Simulation summary

SCAN gives Ru3Pt [Imm2] (under biaxial strain of +0.75% in the (001) plane) a calculated bandgap of 0.00 eV.

PBE+D3(BJ) predicts that SnPt2Se6 [P-3m1] (uniaxial [0001] strain of +2%) has an average volume per atom of 21.9 A^3/atom.

DFT (PBEsol) gives MgLa2Ge2 [P4/mbm] an average volume per atom of 25.2 A^3/atom.

r2SCAN+D3(BJ) gives In3Ga2AlP6 [Cm] (uniaxial [100] strain of -1%) a calculated minimum direct band gap of 1.433 eV.

DFT-LDA gives calcite calcium carbonate [R-3c] an electron effective mass m* of 1.79 m_0.

HSE06@PBE gives CdAs2O6 [P-31m] (+0.75% biaxial strain in the (0001) plane) a calculated minimum direct band gap of 4.084 eV.

DFT (PBEsol) predicts that Zn4S2SeTe [P3m1] has a frequency of the lowest Γ-point optical mode (negative values denote imaginary frequencies) of 41.03 cm⁻¹.

PBEsol+SOC gives SnGeSi [C2/m] ((001) in-plane biaxial strain of +1%, no out-of-plane cell relaxation) a DOS within ~0.2 eV of EF of 0.087 states/eV per atom.

DFT (PBEsol) predicts that MgInB2C2 [Pmm2] has an average volume per atom of 11.6 A^3/atom.

DFT (PBEsol) predicts that RuSi2 [Fm-3m] (at the lattice parameters of CoSi2) has a DOS within ~0.2 eV of EF of 0.588 states/eV per atom and an average electron speed at the Fermi level of 6.460 10⁵ m/s.

DFT (PBEsol) predicts that PdNiGe2 [Pmn21] (+3% uniaxial strain along [001]) has a calculated bandgap of 0.00 eV.

DFT (PBE) predicts that KBiHf2O6 [Amm2] has a cell length a of 8.303 Å, a cell length b of 5.812 Å, a cell length c of 5.969 Å, a crystallographic density Dx of 8.083 g cm⁻³, a mean distance to the closest neighbouring atom of 2.146 Å and a shortest K–neighbor distance in the first coordination shell of 2.907 Å.